Simulation summary

Formula, Symmetry, System, Functional, Result
Y2Sc3GaN6, C2/m, "(100) surface plane, slab thickness = 13.7 Å", HISS, calculated E_gap 2.03 eV
CaAg2GeF8, Cmmm, "(010) surface plane, slab thickness = 3.8 Å", HISS, calculated E_gap 5.24 eV
PdAl4Si, R-3m, "(11-20) surface plane, slab thickness = 8.5 Å", r²SCAN, work function 4.48 eV
Ag4Al5, P-1, -, GGA-PBEsol, B_0 101 GPa